Crystal, Space group, Functional, Remark, Result
SrPbFeNbO6, F-43m, PBEsol, not the ground state; doubtful: two programs disagree under PBEsol, net magnetic moment μ 0.47 μB per atom
CdAl2Se3Te, P1, r2SCAN, doubtful, directionally averaged hole effective mass (harmonic mean) 1.197 m_e